DFT results

formula, symmetry, case, theory, remark, result
tetragonal La9Ga4(001) surface, I4/m, 7.6-Å-thick slab, r²SCAN, -, electronic DOS in a window of about ±0.2 eV centered on the Fermi energy 1.170 states/eV per atom
monoclinic TaW4Mo(001) surface, P21/m, 15.5-Å-thick slab, optB88-vdW, -, electronic DOS in a window of about ±0.2 eV centered on the Fermi energy 0.570 states/eV per atom
orthorhombic LuNi(010) surface, Pnma, 4.0-Å-thick slab, PBEsol, -, electronic DOS in a window of about ±0.2 eV centered on the Fermi energy 0.519 states/eV per atom
Zr3Ti3GeSi2, P-62m, "(10-10) surface, 18.2 Å film", r²SCAN, -, electronic DOS in a window of about ±0.2 eV centered on the Fermi energy 0.785 states/eV per atom
tetragonal HfTaNb(100) surface, I4mm, 8.4-Å-thick slab, HISS, -, electronic DOS in a window of about ±0.2 eV centered on the Fermi energy 0.838 states/eV per atom
RhCuSe4, P2/m, "(100) surface, 19.2 Å film", LDA, -, electronic DOS in a window of about ±0.2 eV centered on the Fermi energy 0.465 states/eV per atom
rhombohedral SrAg2Zn, R3m, -, PBEsol, -, electronic DOS in a window of about ±0.2 eV centered on the Fermi energy 0.424 states/eV per atom; average Fermi velocity 7.654 10⁵ m/s; Hill shear modulus 16.68 GPa; Young's modulus (Voigt–Reuss–Hill average) 44.63 GPa; elastic stiffness coefficient c11 94.65 GPa; elastic stiffness coefficient c12 49.92 GPa
rhombohedral Hf2VS6, R-3, -, r²SCAN+D3(BJ), -, electronic DOS in a window of about ±0.2 eV centered on the Fermi energy 0.363 states/eV per atom; degree of spin polarisation around E_F 91.82 %; highest spin magnetic moment among all atomic sites 1.194 μB
orthorhombic Hf2IrSi2, Immm, -, r²SCAN, -, electronic DOS in a window of about ±0.2 eV centered on the Fermi energy 0.500 states/eV per atom
orthorhombic Ag9Cu, Pmmm, -, HSE12s, -, electronic DOS in a window of about ±0.2 eV centered on the Fermi energy 0.233 states/eV per atom
rhombohedral ordered CrTa0.5Nb0.5C2(11-20) surface, R-3m, 7.7-Å-thick slab, r²SCAN, -, electronic DOS in a window of about ±0.2 eV centered on the Fermi energy 0.405 states/eV per atom; degree of spin polarisation around E_F 44.03 %; highest spin magnetic moment among all atomic sites 2.389 μB
Pt4NiCu5, -, "(100) film, about 13 Å thick (on the ordered crystal's own axes)", PBEsol, -, electronic DOS in a window of about ±0.2 eV centered on the Fermi energy 0.875 states/eV per atom; degree of spin polarisation around E_F -20.97 %; highest spin magnetic moment among all atomic sites 0.653 μB
hexagonal Mg3Y3IrPt2(10-10) surface, P-62m, 6.3-Å-thick slab, PBEsol, doubtful, electronic DOS in a window of about ±0.2 eV centered on the Fermi energy 0.669 states/eV per atom
YCu3P2, P-3m1, -, PBEsol, -, electronic DOS in a window of about ±0.2 eV centered on the Fermi energy 0.088 states/eV per atom
hexagonal CaZnSn(10-10) surface, P63mc, 16.0-Å-thick slab, HSE06, -, electronic DOS in a window of about ±0.2 eV centered on the Fermi energy 0.267 states/eV per atom
monoclinic Ga5Al7(100) surface, C2/m, 19.7-Å-thick slab, r²SCAN+D4+SOC, doubtful, electronic DOS in a window of about ±0.2 eV centered on the Fermi energy 0.368 states/eV per atom
hexagonal Co4PdNi(11-20) surface, P-6m2, 5.1-Å-thick slab, PBEsol, -, electronic DOS in a window of about ±0.2 eV centered on the Fermi energy 1.157 states/eV per atom; highest spin magnetic moment among all atomic sites 1.958 μB
cubic Y2RuNi(110) surface, Fm-3m, 9.5-Å-thick slab, r²SCAN+rVV10, doubtful, electronic DOS in a window of about ±0.2 eV centered on the Fermi energy 0.761 states/eV per atom
tetragonal Hf4MoPd3(110) surface, P4/mmm, 11.5-Å-thick slab, SOGGA, -, electronic DOS in a window of about ±0.2 eV centered on the Fermi energy 1.005 states/eV per atom
tetragonal MoPt4, I4/mmm, -, r²SCAN, -, electronic DOS in a window of about ±0.2 eV centered on the Fermi energy 0.931 states/eV per atom
tetragonal ordered Mg2.5Zn0.5Ga2(110) surface, P4/mmm, 7.0-Å-thick slab, LDA, doubtful, electronic DOS in a window of about ±0.2 eV centered on the Fermi energy 0.382 states/eV per atom
tetragonal V4CrMn3(110) surface, P4/mmm, 8.0-Å-thick slab, PBEsol, -, electronic DOS in a window of about ±0.2 eV centered on the Fermi energy 1.049 states/eV per atom
La6RhSn2, P-62m, "(10-10) surface, 14.7 Å film", PBEsol, -, electronic DOS in a window of about ±0.2 eV centered on the Fermi energy 1.133 states/eV per atom
PtAg2, P2/m, "(100) surface, 6.9 Å film", HISS, -, electronic DOS in a window of about ±0.2 eV centered on the Fermi energy 0.344 states/eV per atom